Within r2SCAN meta-GGA, the (10-10) surface of beta-Nb2C (P-31m) (10.9 Å film) is found to have a surface energy of 3.09 J/m2.